Crystal & Symmetry & Case & Method & Result \\
\hline
FeCoPt2 & I4/mmm & (100) surface, 9.4 Å film & BEEF-vdW & electron work function 5.13 eV \\
ordered PtIn₀.₅Ga₁.₅ & Pn-3m & - & DFT-r2SCAN & crystal density 10.60 g/cm³; average distance from each atom to its closest neighbor 2.629 Å; lattice parameter a 6.072 Å; mean interatomic distance between indium and its 4 nearest neighbouring atoms 2.629 Å; mean interatomic distance between gallium and its 4 nearest neighbouring atoms 2.629 Å \\
SrGaTaO5 & C2/c & (010) surface, 9.2 Å film & N12-SX & calculated VBM–CBM gap 2.92 eV \\
IrNb₂PdSi₂ & Pmc2₁ & - & DFT-r2SCAN & lattice parameter a 3.781 Å; unit cell dimension b 7.355 Å; unit-cell parameter c 6.432 Å \\